{"formula": "a-In-Zn-O (cation ratio In:Zn = 1:3)", "case": "Zn atom (bonded to 5 O at 2.01 to 2.31 Å), quenched structure 7, no defects", "xc": "r²SCAN", "remark": "such values missed their lab check; a learned potential made the glass", "quadrupole coupling C_Q of ⁶⁷Zn [MHz]": 11.5, "field-gradient asymmetry η": 0.51}
{"formula": "amorphous Ga-Zn oxide (Ga:Zn = 1:2)", "case": "Zn atom (bonded to 4 O and 1 H; to 4 O without the defect; 1.78 Å from the defect) at an O vacancy holding one H (charge +1; as H on metal; the missing O was bonded to 4 Zn; nearest metals Zn at 1.7 Å, Zn at 2.0 Å, Zn at 2.2 Å, Zn at 2.7 Å and Zn at 3.2 Å)", "xc": "r²SCAN", "remark": "such values missed their lab check; a learned potential made the glass", "quadrupole coupling C_Q of ⁶⁷Zn [MHz]": 18.4, "field-gradient asymmetry η": 0.50}
{"formula": "amorphous In-Zn oxide (In:Zn = 1:5)", "case": "Zn atom (bonded to 4 O; 3.85 Å from the defect) (the lower in coupling of 2 such) at two interstitial H from a split H2 (charge 0; as one H on metal and a hydroxyl; the metals nearest to either H are Zn at 1.6 Å, Zn at 2.4 Å, Zn at 2.5 Å, In at 2.6 Å and In at 2.7 Å)", "xc": "r²SCAN", "remark": "such values missed their lab check; a learned potential made the glass; includes a lasting rearrangement of the glass", "quadrupole coupling C_Q of ⁶⁷Zn [MHz]": 19.2, "field-gradient asymmetry η": 0.51}
{"formula": "a-Ga-Zn-O (cation ratio Ga:Zn = 1:5)", "case": "Zn atom (bonded to 5 O at 1.93 to 2.49 Å), quenched structure 7, no defects", "xc": "HSE06 on r2SCAN geometries", "remark": "such values missed their lab check; a learned potential made the glass", "quadrupole coupling C_Q of ⁶⁷Zn [MHz]": -30.0}